Calculated properties

Within the study of a defect (r2SCAN, against HSE06's band edges), As on S's site in CuCdAlS3 (Cm) is found to have a defect's formation energy in mid-gap, under the growth that favours it of 0.85 eV.
NaCN₂H (Pbcm, no. 57) was studied in evGW0, where its calculated band gap equals 7.7 eV.
Within HSE06 hybrid DFT, BeGa2GeN4 (I-42m) is found to have a calculated band gap of 3.9 eV.
In experiments on Tl2O (R-3m), the density is 10.36 g/cm³ (rhombohedral). Tl₂O (R3̄m, no. 166) was studied in vdW-DF3-opt2, where its density equals 10.09 g/cm³ and its energy above competing phases equals -85 meV/atom.
brownmillerite Al₂Ca₂O₅ was studied in r2SCAN+rVV10, where its volume equals 11 Å³/atom.
Within r2SCAN meta-GGA, V₂Ti₃Ge₃ (P6₃/mcm, no. 193) is found to have a shear modulus of 90 GPa and a Young's modulus of 224 GPa.
orthorhombic MnFeP (Pnma) was studied in r2SCAN meta-GGA, where its energy of formation equals -0.5 eV/atom.
Sc₃₂N₃₁ (Pm3̄m, no. 221) (no spin) was studied in r2SCAN meta-GGA, where its energy of formation equals -2.2 eV/atom.
Within r2SCAN meta-GGA, Sc2Sn3O9 (P63/mcm) is found to have an energy of formation of -2.2 eV/atom.
Within r2SCAN meta-GGA, AlMg₁₄CuO₁₆ (Pmmm, no. 47) is found to have a density of 3.84 g/cm³, an energy above competing phases of 55 meV/atom and a cohesive energy of 5.24 eV/atom.
Within r2SCAN meta-GGA, a (12̄1)-oriented surface of Fe₁₃Ge₂ (P1̄, no. 2) is found to have a surface energy of 2.1 J/m2.
Within HSE06+D3, Zn2GaO2N (Cmc21) is found to have a volume of 12 Å³/atom.
Within r2SCAN meta-GGA, Mo₃Cs₂O₁₀ (C2/c, no. 15) is found to have a volume of 20 Å³/atom.
Within optB86b-vdW, As2SeS2 (R-3m) is found to have a step in the vacuum level across a free layer of 0.00 eV.
Within r2SCAN+rVV10, Cd₂HgTeSe₂ (Cmc2₁, no. 36) is found to have an energy of formation of -0.5 eV/atom.
CsPrZnSe3 (Cmcm) was studied in r2SCAN+rVV10, where its bulk modulus equals 26 GPa.
Mg2TeO5 (C2/c) was studied in r2SCAN meta-GGA, where its depth of the self-trapped hole's level equals 2.09 eV and its hole self-trapping energy equals 0.807 eV.
Within r2SCAN meta-GGA, KU3O9 (P6/mmm) is found to have a calculated band gap once filled with Li of 0.54 eV.
Cu2CdSiTeSe3 (Cm) was studied in r2SCAN+rVV10, where its volume equals 23 Å³/atom.
A (301)-oriented surface of AuCu₈ (I4/mmm, no. 139) was studied in r2SCAN meta-GGA, where its adsorption energy of whole H2O in r2SCAN equals -0.38 eV.
Within HSE06 hybrid DFT, TcCu₂I₆ (R3̄, no. 148) is found to have a calculated least direct gap of 1.22 eV.
Within HSE06 hybrid DFT, TaAgN₂ (I4̄2d, no. 122) is found to have a calculated band gap of 2.2 eV.
A (102)-oriented surface of CoYC₂ (Amm2, no. 38) (no spin) was studied in r2SCAN meta-GGA, where its surface energy equals 1.8 J/m2.
Within r2SCAN meta-GGA, LiCu3 (Cmmm) is found to have an energy of formation of 0.0 eV/atom.